compound	space group	functional	remark	E<sub>form</sub> [eV atom⁻¹]
Hg4ZnSe2Te3	R3m	LDA	-	-0.19
BaGeF4	P4/mmm	HSE06	doubtful: it includes the strain energy of another functional's geometry	-2.91
MnCo<sub>3</sub>Ga<sub>4</sub>	P4/mmm, no. 123	PBEsol	-	-0.28
Ag2Ga2SeTe3	C2	HSE06	-	-0.44